- CdS, (11-20) film, about 8 Å thick, with Te for the outermost S: BLYP CBM depth below vacuum 3.51 eV
- AsClFe (space group Pmn2_1, no. 31), (010) facet, 22.9 Å thin film: PBE (remark: doubtful) CBM depth below vacuum 4.63 eV
- copper(I) sulfate (space group Fddd, no. 70), ultrathin sheet, 3 monolayers: PBE0+D3(BJ)-ATM CBM depth below vacuum 2.47 eV
- AgNO2 (space group Imm2), sheet, 2 layers: HSE06@PBE CBM depth below vacuum 4.91 eV